First-principles data

With DFT (PBEsol), we obtain for Ga$_{3}$GeCN$_{3}$ (Pm) (at 3 GPa) a low-frequency dielectric constant of 11.

With r2SCAN meta-GGA, we obtain for ThNCl (P4/nmm) a low-frequency dielectric constant of 23.

Calculations on antiperovskite Mg$_{3}$NBi with DFT (PBEsol) (remark: doubtful) yield a low-frequency dielectric constant of 36.

Calculations on Zn2BeHgS2Se2 (P2, No. 3) with DFT (PBEsol) (remark: doubtful) yield a low-frequency dielectric constant of 12.

With PBEsol+U+D3(BJ)-ATM, we obtain for Li2CdBr4 (P-42m) a low-frequency dielectric constant of 6.

In the lab, unstrained YInO3 (hexagonal, P63cm) shows a static permittivity of 10 (298 K, impedance analysis). With DFT (PBEsol), we obtain for yttrium indium oxide (YInO$_{3}$) (Pnma) (-1.6% biaxial strain in the (010) plane) a low-frequency dielectric constant of 22.

Calculations on ScAlPAs (Cc) with DFT (PBEsol) yield a low-frequency dielectric constant of 14.

With r2SCAN meta-GGA, we obtain for Al2GaInN3As (Cm, No. 8) (remark: doubtful) a low-frequency dielectric constant of 12.

With DFT (PBEsol), we obtain for RbNaPH (P3m1) a low-frequency dielectric constant of 11.

With DFT (PBEsol), we obtain for hafnium platinum silicide (HfPtSi) (F$\bar{4}$3m) a low-frequency dielectric constant of 19.

With DFT (PBEsol), we obtain for radium oxide (RaO) (P6$_{3}$/mmc) a low-frequency dielectric constant of 29.

When SiC (wurtzite, P63mc) is measured, the static permittivity is 9.66 (six-layer hexagonal cell). Calculations on 2H-SiC with r2SCAN meta-GGA yield a low-frequency dielectric constant of 10.

With r2SCAN meta-GGA, we obtain for silver zinc vanadium oxide (AgZnVO$_{4}$) (I$\bar{4}$) a low-frequency dielectric constant of 8.

Calculations on Y2ZnGeN4 (I-4) with r²SCAN+D3(BJ)-ATM yield a low-frequency dielectric constant of 12.

With DFT (PBEsol), we obtain for beta-TeO$_{3}$ (+1.6% biaxial strain in the (10-10) plane) (remark: doubtful) a low-frequency dielectric constant of 15.

Calculations on NaAgIn2S2Te2 (C2) with r2SCAN meta-GGA yield a low-frequency dielectric constant of 10.

With DFT (PBEsol), we obtain for GaAsO$_{4}$ (Cmmm) (remark: doubtful) a low-frequency dielectric constant of 16.

Calculations on sodium yttrium ruthenium hydride (NaYRuH$_{6}$) (F$\bar{4}$3m) with DFT (PBEsol) yield a low-frequency dielectric constant of 12.

Calculations on Zn$_{3}$CdSSe$_{2}$Te (P1) with DFT (PBEsol) (remark: doubtful) yield a low-frequency dielectric constant of 11.

Calculations on SrPbSeO$_{6}$ (P312) with r2SCAN meta-GGA yield a low-frequency dielectric constant of 12.

With r2SCAN meta-GGA, we obtain for Lu$_{2}$Si$_{2}$O$_{7}$ (C2/m) (+3% biaxial strain in the (100) plane) a low-frequency dielectric constant of 9.

In the lab, unstrained AgGaS2 (chalcopyrite, I-42d) shows a static permittivity of 8.37. With r2SCAN meta-GGA, we obtain for tetragonal AgGaS$_{2}$ (-4.5% biaxial strain in the (001) plane) a low-frequency dielectric constant of 9.

Calculations on FrAu3S2 (C2/m) with DFT (PBEsol) yield a low-frequency dielectric constant of 9.

With DFT (PBEsol), we obtain for cesium lutetium oxide (CsLuO$_{2}$) (P6$_{3}$/mmc) a low-frequency dielectric constant of 18.

With r2SCAN meta-GGA, we obtain for RbKH2 (R3m) a low-frequency dielectric constant of 7.

Calculations on calcium ruthenium hydride (Ca$_{2}$RuH$_{6}$) (Fm$\bar{3}$m) with r²SCAN+D3(BJ) yield a low-frequency dielectric constant of 11.

With DFT (PBEsol), we obtain for rubidium cesium sulfide (RbCsS) (F$\bar{4}$3m) a low-frequency dielectric constant of 7.

Calculations on NaLuO2 (P63/mmc) (at 6 GPa) with N12 yield a low-frequency dielectric constant of 12.

With r2SCAN meta-GGA, we obtain for cesium rubidium palladium telluride (Cs$_{3}$RbPd$_{2}$Te$_{4}$) (C2) (remark: doubtful) a low-frequency dielectric constant of 10.

With DFT (PBEsol), we obtain for aluminum vanadium oxide (AlVO$_{4}$) (Cmcm) a low-frequency dielectric constant of 9.

With DFT (PBEsol), we obtain for tantalum niobium cobalt silicide (TaNbCo$_{2}$Si$_{2}$) (P$\bar{4}$m2) (remark: doubtful) a low-frequency dielectric constant of 31.

With DFT (PBEsol), we obtain for Na$_{3}$Li$_{3}$TePo$_{2}$ (Imm2) (+2.25% uniaxial strain along [001]) a low-frequency dielectric constant of 9.